Computed values

Compound & System & Functional & Remark & Result \\
\hline
amorphous GaF$_{3}$ & reaction Ga(CH3)2* + F* + CH4(g) → Ga(CH3)3* + HF(g) at a top Ga atom (originally bonded to 5 F), A = 1.39 nm² per surface cell & ωB97M-V//r²SCAN+rVV10 & not checked against measurements; a state may be metastable; one site of one small amorphous model & reaction energy ΔE for taking up the ligand 1.56 eV \\
O in place of one Ta atom 4.0 Å below the Al-terminated Al3Ta(110) surface & O relaxes off the site & r²SCAN+rVV10 on rescaled rev-vdW-DF2 geometries & the same calculation in rev-vdW-DF2 missed its lab check on pure metals & formation energy of substitutional O on the Ta site relative to H$_{2}$O(g) − H$_{2}$(g) and Ta(s) 0.97 eV \\
the hcp Ti(0001) / bcc Mo(110) junction & mean of 3 small samples, listed from the bottom up, matched at 14:15 surface cells, strained by up to 0.7%, close-packed rows parallel, with about 50% of the atoms exchanged at random between the two interfacial planes & r²SCAN + Landauer transport & this method missed its lab check on sharp joins of pure metals; the mixing is imposed, and needn't be stable; may not be converged & resistance-area product 2.30 fΩ m² \\
regular O site near the interface between amorphous In$_{2}$O$_{3}$ and amorphous HfO$_{2}$ on top of it & 1.7 Å into the amorphous HfO2 from interface 2, total charge +1, reaction: O-H → H on another O, sought towards the channel's middle & r2SCAN meta-GGA & one path at one site in one model; not checked against measurements & E$_{a}$ (forward) 0.12 eV \\
hydrogen-passivated germanium (110) surface outside the reaction site & reaction B2H6(g) → BH3* + BH3(g) (dissociative adsorption) at two bonded surface atoms (bare Ge and bare Ge), lateral cell area of 1.36 nm² & r²SCAN+rVV10 & - & zero-point correction to E$_{ads}$ before reaction 0.03 eV; zero-point vibrational contribution to the energy of reaction, from isolated reactants to isolated products -0.20 eV \\
the gas-phase ion-pair formation e⁻ + Ta(NtBu)(NH2)2 → Ta(NtBu)(NH2)⁺ + NH2⁻ + e⁻ & - & PBE0-D3(BJ)//ωB97X-D3(BJ) & not checked against measurements & reaction threshold energy from thermochemistry at 0 K 10.13 eV \\
perovskite-phase CaHfO$_{3}$ & (111)-oriented film under -2% biaxial strain, space group P21/c, pseudocubic axes with a ≤ b ≤ c, single domain, 0 K, constant strain & r²SCAN+rVV10 with PBEsol's Born charges and ε∞ & not checked against measurements & ΔD/(ε$_{0}$ ΔE) normal to the film between E = ±1 MV/cm 27.7; out-of-plane induced polarization at 1 MV/cm 2.36 μC/cm2; volumetric energy storage density (ESD) at 1 MV/cm applied across the film thickness 1.17 J/cm³ \\
gaseous BF2Br & name: bromodifluoroborane & B2GP-PLYP-D3(BJ)//ωB97X-D3(BJ) & - & IE_v 11.73 eV; adiabatic ionization potential 11.37 eV \\
H_i defect in amorphous Ga-Zn oxide, cation ratio Ga:Zn = 5:1 & sample #3, 174 atoms & HSE06 (relaxed in HSE06) + transition-state theory with r²SCAN prefactors & a learned potential made the glass; the activation energy is too high, to judge by measurements & log₁₀(D / cm² s⁻¹) at 100 °C for E$_{F}$ = E$_{CBM}$, including trapping at q = -1 -19.9; log₁₀(D / cm² s⁻¹) at 200 °C for E$_{F}$ = E$_{CBM}$, including trapping at q = -1 -15.8; log₁₀(D / cm² s⁻¹) at 300 °C for E$_{F}$ = E$_{CBM}$, including trapping at q = -1 -13.2; log₁₀(D / cm² s⁻¹) at 400 °C for E$_{F}$ = E$_{CBM}$, including trapping at q = -1 -11.4 \\
AlN & antisite nitrogen on the aluminum sublattice (NAl), total magnetic moment 0 μB for q = 0 and 1 μB for q = -1, metastable configuration at q = 0 & DD-r²SCAN & a lower electronic state was found; such barriers missed their lab check, and real ones can be far lower & ΔE$_{b}$ for electron capture, q = 0 (classical, from potential energy curves along the configuration coordinate) 2.22 eV; Marcus electron-capture barrier, q = 0 1.45 eV; classical barrier to hole trapping by the defect in charge state -1, from configuration-coordinate curves 0.96 eV; E$_{b}$ (Marcus), hole capture, q = -1 0.48 eV \\
amorphous Ga$_{2}$O$_{3}$ & O atom (bonded to 3 Ga; 2.94 Å from the defect) at an O vacancy holding one H (charge -1; as H on metal; the missing O was bonded to 3 Ga; nearest metals Ga at 1.3 Å, Ga at 1.8 Å, Ga at 2.5 Å, Ga at 3.0 Å and Ga at 3.1 Å) & LAK on r²SCAN geometries & such values missed their lab check; a learned potential made the glass; metals trap two of the electrons, and in HSE06 such forms are almost never as stable as charge +1 & ¹⁷O quadrupole coupling C_Q (eQV_zz/h) 4.64 MHz \\
gas-phase dissociation CuCp(OH)⁻ (rearranged) → CuCp + OH⁻ & - & ωB97M-V//ωB97X-D3(BJ) & not checked against measurements; the double hybrid and the other functionals disagree & dissociation energy (T = 0 K) 3.40 eV \\